First-principles data

r2SCAN+rVV10 predicts that one He atom on free-standing monolayer 1T-HfS2 with one S vacancy in the upper face (TS geometry for crossing the membrane) has a pore expansion, average in-plane shift of the nearest S atoms away from the guest of 0.23 Å.